Computed values

[HSE06] Au3GeS4 (I-42m, No. 121): lowest optical phonon at the zone centre (negative if imaginary) = 10.48 cm⁻¹
[r2SCAN+D3(BJ)] ZnMg2O3 (Immm, No. 71): computed band gap = 1.9 eV